Within r²SCAN on HSE06 geometries, beryllium incorporated on the aluminum sublattice in wurtzite aluminium nitride (charge 0, spin 1/2, about C3v symmetry, nucleus: N with 4 Al at 1.89 to 1.90 Å, 2.88 Å from the atom with the most spin, mean of 3 alike) (remark: in a test radical the isotropic part was over 25% off the all-electron value) is found to have an a_iso(¹⁴N) of 4.44 MHz and a dipolar hyperfine coupling T of ¹⁴N (A∥ = A_iso + 2T) of 2.73 MHz.
Nitrogen incorporated on the oxygen sublattice adjacent to aluminum incorporated on the yttrium sublattice in cubic yttrium sesquioxide (charge 0, spin 1/2, on the Y site with 6 O at a mean 2.28 Å, about C1 symmetry, nucleus: N with 1 Al at 1.95 Å and 3 Y at 2.46 to 2.56 Å, part of the defect and with the most spin) was studied in PBEsol on HSE06 geometries, where its a_iso(¹⁴N) equals 16.3 MHz, its dipolar hyperfine coupling T of ¹⁴N (A∥ = A_iso + 2T) equals 33.3 MHz, its ¹⁴N NQCC equals 5.39 MHz and its integrated spin magnetization in the atom's Voronoi volume equals 0.797 electrons.
B on Si's site next to Ti on Si's site in β-Si3N4 (space group P63/m) (charge 0, spin 1/2, about Cs symmetry, nucleus: N with 3 Si at 1.74 to 1.75 Å, 2.82 Å from the atom with the most spin, mean of 2 alike) was studied in PBEsol on HSE06 geometries, where its a_iso(¹⁴N) equals 3.77 MHz, its dipolar hyperfine coupling T of ¹⁴N (A∥ = A_iso + 2T) equals 4.52 MHz, its ¹⁴N NQCC equals -1.40 MHz and its integrated spin magnetization in the atom's Voronoi volume equals 0.086 electrons.
Within DD-PBE0 on HSE06 geometries, Cd on Ga's site next to Sc on Ga's site in wurtzite GaN (space group P63mc) (charge 0, spin 1/2, about Cs symmetry, nucleus: N with 3 Ga at 1.95 Å and 1 Cd at 2.28 Å, with the most spin) is found to have an a_iso(¹⁴N) of 18.3 MHz, a dipolar hyperfine coupling T of ¹⁴N (A∥ = A_iso + 2T) of 25.5 MHz, a ¹⁴N NQCC of 3.41 MHz and an integrated spin magnetization in the atom's Voronoi volume of 0.524 electrons.
Within DD-PBE0 on HSE06 geometries, Hf on Si's site next to N on O's site in alpha-quartz SiO2 (space group P3221) (charge +2, spin 1/2, about C1 symmetry, nucleus: N with 1 O at 1.32 Å, 1 Si at 1.80 Å and 1 Hf at 2.15 Å, part of the defect and with the most spin) is found to have an a_iso(¹⁴N) of 37.3 MHz, a dipolar hyperfine coupling T of ¹⁴N (A∥ = A_iso + 2T) of 33.4 MHz, a ¹⁴N NQCC of -5.64 MHz and an integrated spin magnetization in the atom's Voronoi volume of 0.645 electrons.
Within DD-PBE0 on HSE06 geometries, nitrogen incorporated on the oxygen sublattice adjacent to carbon incorporated on the oxygen sublattice in monoclinic zirconium(IV) oxide (space group P21/c) (charge +2, spin 1/2, on the O site with 3 Zr at a mean 2.09 Å and the O site with 3 Zr at a mean 2.09 Å, about C1 symmetry, nucleus: N with 1 C at 1.23 Å and 3 Zr at 2.28 to 2.66 Å, part of the defect, 1.23 Å from the atom with the most spin) is found to have an a_iso(¹⁴N) of -0.40 MHz, a dipolar hyperfine coupling T of ¹⁴N (A∥ = A_iso + 2T) of 9.78 MHz, a ¹⁴N NQCC of 2.20 MHz and an integrated spin magnetization in the atom's Voronoi volume of 0.201 electrons.
Antisite nitrogen on the boron sublattice adjacent to aluminum incorporated on the boron sublattice in hexagonal boron nitride (at the measured lattice, charge +1, spin 1/2, about C1 symmetry, nucleus: N with 1 N at 1.40 Å and 2 B at 1.47 to 1.52 Å, 1.4 Å from the atom with the most spin) was studied in PBEsol on HSE06 geometries, where its a_iso(¹⁴N) equals -0.84 MHz, its dipolar hyperfine coupling T of ¹⁴N (A∥ = A_iso + 2T) equals 5.10 MHz, its ¹⁴N NQCC equals 5.28 MHz and its integrated spin magnetization in the atom's Voronoi volume equals 0.090 electrons.
Within DD-PBE0 on HSE06 geometries, antisite nitrogen on the oxygen sublattice adjacent to boron incorporated on the silicon sublattice in disilicon dinitride oxide (space group Cmc21) (charge -1, spin 1/2, about C1 symmetry, nucleus: N with 1 B at 1.60 Å and 2 Si at 1.71 Å, 2.52 Å from the atom with the most spin) is found to have an a_iso(¹⁴N) of 5.84 MHz, a dipolar hyperfine coupling T of ¹⁴N (A∥ = A_iso + 2T) of 1.98 MHz, a ¹⁴N NQCC of -2.39 MHz and an integrated spin magnetization in the atom's Voronoi volume of 0.032 electrons.